At the r²SCAN level, NiPdS2 in P-4m2 shows a permittivity at 633 nm (ε1) of 13 and a permittivity at 633 nm (ε2) of 18.

According to r²SCAN, NbCuSi in P4/nmm has a permittivity at 633 nm (ε1) of 5.2 and a permittivity at 633 nm (ε2) of 22.